Computed values

[r2SCAN on r2SCAN+rVV10 geometries] ZrO₂(-111) (monoclinic, clean surface), C atom (in CF; bonded to F, and to O and Zr of the surface) of reacted CF2 (split into CF (on O and Zr) and F (on Zr)), areal coverage of 0.75 per square nanometer (remark: other products may be lower; less sure, as electrons probably drifted into a level that the hole pulls down): Bader charge of C (with the core hole, counting its charge) = 0.63 e, adsorbate's gain of Bader electrons with the core hole (which overstates the charge transfer) = 1.17
[transition-state theory on rev-vdW-DF2//r2SCAN+rVV10] otherwise clean AlN(10-10) surface, reaction In(CH3)2* → InCH3* + CH3* (decomposition of an adsorbed fragment; the group's CH3 moves to a surface Al atom that is three or more bonds from its site, and its In atom bonds to a surface N atom that is two bonds from its site) at two bonded surface atoms (Al-H and N-In(CH3)2), computational cell spanning 1.23 nm^2 (remark: r2SCAN+rVV10 missed its lab check on barriers; the saddle may be that of another motion): log10 of the rate constant of crossing the barrier in s⁻¹ (1600 °C) = 12.7
[r2SCAN+rVV10] a single Cl adatom on Zn(0001) (remark: not checked against measurements): adsorption energy from the free atom (negative if bound) = -3.199 eV
[rev-vdW-DF2] bare (0001)-oriented cobalt surface, ordered monolayer of the phosphonic acid C12H11O3P (R-PO(OH)2 → RPO3H* + ½ H2, R = biphenyl-4-yl), areal density 4.76 nm⁻², 2-molecule supercell (remark: this kind of calculation missed its lab check; such tilts were far too large): mean tilt of the tails from the surface normal = 2.5 degrees
[HSE06//r2SCAN+rVV10] initially bare Si(111), with adatoms and rest atoms (2×2), after adsorbing 5.2 Cl per nm², reaction 1/2 Cl2(g) → Cl(surface), 1.53 nm² cell (remark: r2SCAN+rVV10 missed its lab check on metals; a rebuilt layer, which a real surface needn't reach): mean reaction energy (from zero up to this coverage) = -2.59 eV, mean reaction energy (from 3.9 per nm² up to this coverage) = -2.29 eV
[HSE] rhombohedral lanthanum aluminate (space group R-3c, no. 167), Ca–vacancy complex (Ca_La–V_O), charge-state-specific ground-state geometry (remark: rough, as the host's stress is far from linear; the supercell may bias an open shell's anisotropy; not checked against measurements): transition level above the valence band top at a hydrostatic volume change of -1.5% (+1/0) = 3.807 eV, transition level above the valence band top at a hydrostatic volume change of +1.5% (+1/0) = 3.820 eV, transition level above the valence band top at +2% biaxial strain in the (001) plane (+1/0) = 3.750 eV, transition level above the valence band top at -1% strain under uniaxial stress along [100] in the most favourable orientation (+1/0) = 3.729 eV, transition level above the valence band top at +1% strain under uniaxial stress along [100] in the most favourable orientation (+1/0) = 3.782 eV
[TASK on r2SCAN geometries] R3m InGaZnO₄ with 11.1% of the Zn atoms replaced by Re (1.4×10²¹ cm⁻³), crystal with Ga and Zn in different layers, neutral dopants repeated periodically, lattice constants of the undoped crystal (r2SCAN), site symmetry 1, SOC excluded (remark: not checked against measurements; another form is close in energy, and other methods may prefer it): computed mean energy of the second-lowest majority-spin impurity band in the gap (above the valence band edge) = 1.27 eV, computed bottom of the second-lowest majority-spin impurity band in the gap (above the valence band edge) = 1.26 eV, computed top of the second-lowest majority-spin impurity band in the gap (above the valence band edge) = 1.29 eV, filling of the second-lowest majority-spin impurity band in the gap = 100 %, share on Re of the second-lowest majority-spin impurity band in the gap = 65 %, share on Re's neighbors of the second-lowest majority-spin impurity band in the gap = 22 %
[r2SCAN + Landauer transport] Mn at the Si site of the Σ9 (221) symmetric tilt grain boundary about [1-10] in fluorite CoSi₂, GB solute coverage = 2.36 atoms nm⁻² (remark: this method missed its lab check on pure metals' clean boundaries; what a magnetic solute adds depends strongly on the functional; may not be converged): specific resistance of one spin channel alone (spin up) = 6.36 fΩ m², specific resistance of one spin channel alone (spin down) = 6.60 fΩ m²
[rev-vdW-DF2] subsurface interstitial F under the Co/Si-terminated CoSi(100) surface, 1.3 F atoms/nm², most stable site up to 2.15 Å deep: height of F above the clean surface's top atoms = -2.00 Å, distance from F to the nearest Si = 1.81 Å, distance from F to the nearest Co = 1.96 Å, Bader charge of F = -0.88 e
[PBEsol on r2SCAN geometries] Sn on W's site in amorphous Ni55W45, mean over sites (remark: not checked against measurements; a learned potential made the glass; only 1 site gave a value; sites were chosen for an easy hop of the host's atom): binding energy to a neighbouring W vacancy (positive if they attract) = 0.60 eV, barrier to hop into a neighbouring W vacancy = 0.19 eV
[PBEsol ΔSCF on HSE06 geometries] 4H-SiC(11-20) with an overlayer of SiO₂, C atom (bonded to 1 H at 1.09 Å and 3 Si at 1.86 to 1.87 Å; bonded to the added H; 0.7 Å into the 4H-SiC from the interface) at a Si vacancy with added 2 H (charge 0; 2.1 Å into the 4H-SiC from the interface) in a stack (remark: atoms' shifts narrowly missed their lab check; one small model of the interface): core-level C 1s binding-energy shift (relative to the same atom without the defect) = -0.06 eV, initial-state part of the C 1s shift (relative to the same atom without the defect) = -0.20 eV, final-state (screening) part of the C 1s shift (relative to the same atom without the defect) = 0.14 eV
[PW6B95-D3(BJ)//ωB97X-D3(BJ)] gas-phase adduct of PtF₆ with HI preceding protonolysis to PtF₅I and HF, spin triplet (remark: not checked against measurements; strong spin-orbit coupling is left out): enthalpy at 298 K relative to the separated reactants = -116.8 kJ/mol
[HSE] zinc oxide (ZnO), Ag–vacancy complex (Ag_Zn–V_Zn), charge +1, spin 1, about C1 symmetry, nucleus: Ag with 4 O at 1.89 to 2.25 Å, part of the defect, 4.67 Å from the atom with the most spin (remark: the ground state is unsure): net spin on the atom (in its Voronoi cell) = 0.006 electrons, net d spin on the atom (in its PAW sphere) = 0.010 electrons
[r2SCAN+rVV10] O adsorbed on clean InP(110), coverage 0.7 nm⁻², in-plane supercell area: 1.47 nm2 (remark: this coverage is unstable against its neighbours, or a lower structure was missed): mean Bader charge (added O bonded to 1 P) = -1.43 e, mean O-P bond length (added O bonded to 1 P) = 1.511 Å
[HSE06 ΔSCF on r2SCAN+rVV10 geometries] bare In0.5Ga0.5As(110), Ga atom (in C2H6Ga; bonded to 2 C, and to As of the surface) of reacted GaMe3 (split into C2H6Ga (on As) and CH3 (on Ga)), coverage 0.69 per nm² (remark: its lab check passed, but had no case like this; the alloy is an ordered stand-in; other products may be lower): core-level Ga 2p3/2 binding-energy shift (relative to the substrate's own line) = 0.50 eV
[r2SCAN ΔSCF on r2SCAN+rVV10 geometries] bare monoclinic HfO2(001), C atom (in C6H16NSi; bonded to 3 H and C; one of 4 alike) of reacted SiH3(NiPr2) (split into C6H16NSi (on Hf and O) and H (on Hf)), coverage 0.95 per nm² (remark: not checked against measurements; the surface is metastable, as it has a lower form; other products may be lower): core-level C 1s binding-energy shift (relative to C bonded to 3 H and C in gaseous SiH3(NiPr2)) = -0.03 eV, initial-state part of the C 1s shift (relative to C bonded to 3 H and C in gaseous SiH3(NiPr2)) = 0.71 eV, final-state (screening) part of the C 1s shift (relative to C bonded to 3 H and C in gaseous SiH3(NiPr2)) = -0.74 eV
[rev-vdW-DF2] α-cristobalite SiO₂(101) with a single-silanol density of 4.9 nm⁻², band of the antisymmetric C-H stretch of CH3 bonded to O (4 modes per cell) at the reacting site after the step O-Hf(OMe)3* → O-HfH(OMe)2* + H2C=O (earlier: Hf(OMe)4 monomer binds at O-H and loses OMe as MeOH), slab model with a cell area of 1.6 nm² (remark: not checked against measurements; the product may have lower forms): infrared intensity (per cell, field normal to the surface) = 30 km/mol
[DD-r2SCAN] bixbyite indium oxide (space group Ia-3, no. 206), C–Zn complex (C_O–Zn_In), charge-state-specific ground-state geometry (remark: not checked against measurements): lowest principal value of the elastic dipole (positive if it expands the crystal) (charge +3, Fermi level at the valence band top) = 9.2 eV, middle principal value of the elastic dipole (positive if it expands the crystal) (charge +3, Fermi level at the valence band top) = 11.3 eV, highest principal value of the elastic dipole (positive if it expands the crystal) (charge +3, Fermi level at the valence band top) = 19.1 eV
[r²SCAN] non-crystalline In–Ga–Zn oxide with [In]:[Ga]:[Zn] = 2:3:1, O atom (bonded to 1 In and 2 Ga at 1.83 to 2.24 Å), pristine structure from quench run 4 (remark: such values missed their lab check; a learned potential made the glass): quadrupole coupling C_Q of ¹⁷O = 5.02 MHz, field-gradient asymmetry η = 0.34
[harmonic transition-state theory on rev-vdW-DF2] the reaction H2O* → OH* + H* on Ir(211) precovered with 1.8 CH2CHCH2 per nm², 1.09 nm² cell (remark: this method missed its lab check on clean surfaces' barriers): log10 of the forward rate constant in s⁻¹ (200 °C) = 9.2, log10 of the forward rate constant in s⁻¹ (300 °C) = 9.8, log10 of the forward rate constant in s⁻¹ (400 °C) = 10.2, log10 of the backward rate constant in s⁻¹ (300 °C, per site at unit coverages) = 3.0
[LAK on r2SCAN geometries] amorphous gallium zinc oxide with an atomic Ga:Zn ratio of 5:1, O atom (bonded to 2 Ga and 1 Zn; 3.36 Å from the defect) at interstitial H (charge -1; as a hydroxyl; nearest metals Ga at 2.5 Å, Zn at 2.5 Å, Ga at 2.6 Å, Ga at 2.7 Å and Ga at 2.9 Å) (remark: such values missed their lab check; a learned potential made the glass; metals trap two of the electrons): quadrupole coupling C_Q of ¹⁷O = 4.34 MHz
[HSE] 4H-silicon carbide (space group P6₃mc, no. 186), Pd at the Si position, 4H polytype, charge 0, spin 1, on the hexagonal site of Si, about Cs symmetry, nucleus: C with 3 Si at 1.85 Å and 1 Pd at 2.08 Å, 2.08 Å from the atom with the most spin (remark: the ground state is unsure): principal ¹³C hyperfine value (smallest in size) = 8.18 MHz, principal ¹³C hyperfine value (middle in size) = 11.5 MHz, principal ¹³C hyperfine value (largest in size) = 54.1 MHz, core-polarization part of the isotropic ¹³C hyperfine coupling = -18.1 MHz
[ωB97M-V/SMD//B3LYP-D4] the aqueous cleavage of the Si-Si bond of Si(OH)3-SiH2BH3⁻ (a cluster model of boron-doped silicon) by water, 3 further explicit waters, in pure water, associative path (remark: this method missed its lab check): gas-phase electronic part of the Gibbs energy barrier at 25 °C = 113.8 kJ/mol, continuum solvation part of the Gibbs energy barrier at 25 °C = -12.1 kJ/mol, zero-point part of the Gibbs energy barrier at 25 °C = 8.6 kJ/mol, thermal enthalpy part of the Gibbs energy barrier at 25 °C = -5.9 kJ/mol, entropic (-TΔS) part of the Gibbs energy barrier at 25 °C = 55.2 kJ/mol
[RPBE//rev-vdW-DF2] Al(CH₃) on the Al/Ru-terminated (110) surface of RuAl (remark: the same calculation in rev-vdW-DF2 missed its lab check): formation energy (against Al(s), CH4(g) and H2(g)) = -0.60 eV
[r2SCAN+rVV10] one adsorbed P atom on an Re(0001) substrate: distance to the nearest Re atom (at its lowest site) = 2.36 Å, height above the clean surface's outermost atom (at its lowest site) = 1.73 Å, Bader charge (at its lowest site) = -0.47 e, magnitude of its Hirshfeld spin moment (at its lowest site) = 0.00 μB, energy in the hcp hollow less that in the fcc hollow = -0.001 eV
[r2SCAN on PBEsol geometries] zirconium nitride (ZrN) (space group Fm-3m, no. 225), randomly distributed Mo_Zr substitutional defects, c = 2.9/100 per lattice site, or 6% relative to Zr sites only: density of states at the Fermi level = 0.31 states/(eV atom)
[transition-state theory on RPBE with r2SCAN+rVV10's prefactor] a single Al adatom at a B step (with a triangular microfacet), with Cu in every second site of its edge, of Al(111) (remark: the same calculation in r2SCAN+rVV10 missed its lab check on barriers; the added element's arrangement is assumed): rate per path of descending the step by exchange (25 °C) = 5.9e+08 s⁻¹, rate per path of descending the step by exchange (100 °C) = 3.3e+09 s⁻¹, rate per path of descending the step by exchange (250 °C) = 2.4e+10 s⁻¹, rate per path of descending the step by exchange (400 °C) = 7.1e+10 s⁻¹
[r²SCAN] luzonite Ga₀.₇₅Al₀.₂₅As, Rh at the Ga position, alloy with ordered site occupancies (remark: the spin is unsure): unpaired electrons (charge +2) = 0.0, unpaired electrons (charge +1) = 1, unpaired electrons (charge -2) = 2, local moment on the Rh atom (charge +1, in its PAW sphere) = 0.40 μB, local moment on the Rh atom (charge -2, in its PAW sphere) = 1.02 μB
[r²SCAN] tungsten (W) (space group Pm-3n, no. 223), A15 structure, (001)[110] shear, all other stress components relaxed (remark: the structure may change to another form before the highest stress; past the first instability in r2SCAN): stiffness of the softest long-wavelength acoustic wave (at 38.5% shear strain) = 13.0 GPa
[optB88-vdW//rev-vdW-DF2] the reaction TaCl5* → TaCl4* + Cl* on Al-terminated Al3Ta(110) precovered with 3.6 CH3CH(CH2)CH3 per nm², 1.4 nm² cell (remark: the same calculation in rev-vdW-DF2 missed its lab check on clean surfaces' barriers; the layer rearranges into a higher form than its reference, and a lower one may exist): activation barrier from the adsorbed reactant = 0.30 eV, energy of the transition state relative to the gas-phase reactant = -0.23 eV, energy of the transition state less that on the clean surface, both relative to the gas = 1.80 eV
[PBEsol on r2SCAN geometries] In on Hf's site in amorphous Hf41Si11N48, mean over sites (remark: not checked against measurements; a learned potential made the glass; some hops differ from the host atom's; sites were chosen for an easy hop of the host's atom): binding energy to a neighbouring Hf vacancy (positive if they attract) = 0.04 eV
[r²SCAN] amorphous gallium zinc oxide with an atomic Ga:Zn ratio of 1:5, Zn atom (bonded to 4 O; 3.78 Å from the defect) (the higher in coupling of 2 such) at an O vacancy (charge +2; the missing O was bonded to 1 Ga and 2 Zn; nearest metals Zn at 2.0 Å, Zn at 2.7 Å, Ga at 2.7 Å, Zn at 2.8 Å and Zn at 3.0 Å) (remark: such values missed their lab check; a learned potential made the glass; includes a lasting rearrangement of the glass): quadrupole coupling C_Q of ⁶⁷Zn = 16.2 MHz, field-gradient asymmetry η = 0.20